First-principles data

Within r²SCAN, the (100) surface of Pd₂Sc₃ (P4/mbm, No. 127) (7.3 Å thin film) is found to have a surface energy of 1.52 J/m².
The (100) surface of AuAgRb₂H₆ (I4/mmm, No. 139) (5.8 Å thin film) was studied in r²SCAN, where its surface energy equals 0.19 J/m².
Within vdW-DF2, the (110) surface of Zn₂NiCo (Fm3̄m, No. 225) (4.0 Å thin film) (remark: doubtful: it includes the strain energy of another functional's geometry) is found to have a surface energy of 1.34 J/m².
The (112̄0) surface of AlAgSe₂ (P3m1, No. 156) (7.4 Å thin film) was studied in SevenNet-0 (machine-learned potential), where its surface energy equals -0.12 J/m².
The (100) surface of CoPt2 (I4/mmm) (4.0 Å film) was studied in r2SCAN+rVV10 (remark: doubtful: it includes the strain energy of another functional's geometry), where its surface energy equals 2.53 J/m².
Within r²SCAN, the (001) surface of Mo₂Ta₅ (I4/mmm, No. 139) (11.4 Å thin film) is found to have a surface energy of 3.05 J/m².
The (101) surface of PbYb (P4/mmm, No. 123) (5.5 Å thin film) was studied in r²SCAN, where its surface energy equals 0.65 J/m².
Within r²SCAN, the (112̄0) surface of VTiHf₂N₄ (R3̄m, No. 166) (6.2 Å thin film) is found to have a surface energy of 2.84 J/m².
The (100) surface of Hg₂Cd₃S₅ (Imm2, No. 44) (8.3 Å thin film) was studied in PET-OMat-S (machine-learned potential), where its surface energy equals 0.27 J/m².
The (100) surface of NiRhYB₂C (I4̄m2, No. 119) (3.6 Å thin film) was studied in MACE-MPA-0 (machine-learned potential), where its surface energy equals 1.82 J/m².
The (010) surface of ReFeP (Pnma) (5.6 Å film) was studied in LDA (remark: doubtful: it includes the strain energy of another functional's geometry), where its surface energy equals 3.53 J/m².
Within r2SCAN+SOC, the (100) surface of PtTa₈ (I4/mmm, No. 139) (19.2 Å thin film) (remark: doubtful: it includes the strain energy of another functional's geometry) is found to have a surface energy of 3.34 J/m².
The (100) surface of orthorhombic perovskite InYO₃ (5.8 Å thin film) was studied in PBEsol, where its surface energy equals 1.28 J/m².
Within optPBE-vdW, the (100) surface of Ta3Mo (Pmma) (9.2 Å film) (remark: doubtful: it includes the strain energy of another functional's geometry) is found to have a surface energy of 2.56 J/m².
The (001) surface of Sc4FeBi (C2/c) (5.2 Å film) was studied in r²SCAN, where its surface energy equals 1.25 J/m².
Within vdW-DF2, the (101̄0) surface of LaLi₃As₂ (P3̄m1, No. 164) (7.5 Å thin film) (remark: doubtful: it includes the strain energy of another functional's geometry) is found to have a surface energy of 1.05 J/m².
Within r²SCAN, the (11-20) surface of Hf2AsP (P63/mmc) (5.5 Å film) (remark: doubtful: it includes the strain energy of another functional's geometry) is found to have a surface energy of 1.79 J/m².
The (100) surface of CaPtGeSi2 (I4mm) (12.8 Å film) was studied in MACE-MPA-0 (machine-learned potential), where its surface energy equals 0.82 J/m².
Within r²SCAN, the (010) surface of Pb4S3Se (P21/m) (4.2 Å film) is found to have a surface energy of 0.22 J/m².
Within HSE06, the (100) surface of NbTl₂CsTe₄ (I4̄2m, No. 121) (20.5 Å thin film) is found to have a surface energy of 0.12 J/m².
The (110) surface of PdIr₄Nb₅ (P4/mmm, No. 123) (8.0 Å thin film) was studied in PBEsol, where its surface energy equals 2.86 J/m².
The (100) surface of CrRaS₂ (P4/nmm, No. 129) (9.2 Å thin film) was studied in PBEsol, where its surface energy equals 0.67 J/m².
The (110) surface of Co3CuAl4 (P4/mmm) (4.0 Å film) was studied in r²SCAN, where its surface energy equals 2.23 J/m².
The (010) surface of Al₅Cu₄Co (C2/m, No. 12) (4.0 Å thin film) was studied in HISS (remark: doubtful: it includes the strain energy of another functional's geometry), where its surface energy equals 1.23 J/m².